DFT results

Q: What does DFT-r2SCAN give for interstitial O (O<sub>i</sub>) in triclinic Cs<sub>5</sub>GdO<sub>4</sub> (space group P-1, no. 2)?
A: The binding energy of one added O atom is 0.89 eV, the volume that one added O atom takes up is 6.9 Å³ and the change of the cell's net moment with one O atom added is 0.00 μB.

Q: What does DFT-r2SCAN give for interstitial O in BaLa2Cu2O6 (space group I4/mmm)?
A: The binding energy of one added O atom is 1.39 eV, the volume that one added O atom takes up is 3.6 Å³, the change of the cell's net moment with one O atom added is 0.00 μB and the size of the change of volume on adding one O atom is 3.6 Å³.

Q: What does DFT-r2SCAN give for O in an interstitial position (O<sub>i</sub>) in cubic Hf<sub>4</sub>Ni<sub>5</sub>Sn<sub>4</sub> (space group P-43m, no. 215)?
A: The binding energy of one added O atom is 2.21 eV, the volume that one added O atom takes up is 10.9 Å³ and the change of the cell's net moment with one O atom added is -0.18 μB.

Task: estimate the DFT-r2SCAN result for interstitial O (O<sub>i</sub>) in ilmenite-type NaNbO<sub>3</sub>.
Answer: binding energy of one added O atom -0.82 eV, volume that one added O atom takes up 6.6 Å³ and change of the cell's net moment with one O atom added 0.00 μB

Q: What does DFT-r2SCAN give for interstitial O (O<sub>i</sub>) in triclinic K<sub>8</sub>Nb<sub>2</sub>O<sub>9</sub> (space group P-1, no. 2)?
A: The binding energy of one added O atom is 0.94 eV, the volume that one added O atom takes up is 11.9 Å³ and the change of the cell's net moment with one O atom added is 0.00 μB.

Q: What does DFT-r2SCAN give for interstitial O (O<sub>i</sub>) in tetragonal SrCu<sub>2</sub>O<sub>2</sub> (space group I4<sub>1</sub>/amd, no. 141)?
A: The binding energy of one added O atom is 0.63 eV, the volume that one added O atom takes up is 20.0 Å³ and the change of the cell's net moment with one O atom added is 2 μB.

Q: What does DFT-r2SCAN give for O in an interstitial position (O<sub>i</sub>) in tetragonal ZrPtAu (space group I4mm, no. 107)?
A: The binding energy of one added O atom is 0.94 eV, the volume that one added O atom takes up is 11.3 Å³ and the change of the cell's net moment with one O atom added is 0.00 μB.

Task: estimate the DFT-r2SCAN result for interstitial O (O<sub>i</sub>) in triclinic Rb<sub>26</sub>Si<sub>6</sub>O<sub>25</sub> (space group P-1, no. 2).
Answer: binding energy of one added O atom 1.25 eV, volume that one added O atom takes up -10.6 Å³ and change of the cell's net moment with one O atom added 0.00 μB

Task: estimate the DFT-r2SCAN result for interstitial O (O<sub>i</sub>) in orthorhombic K<sub>2</sub>ZrO<sub>3</sub> (space group Cmcm, no. 63).
Answer: binding energy of one added O atom 0.06 eV, volume that one added O atom takes up 9.4 Å³ and change of the cell's net moment with one O atom added 0.00 μB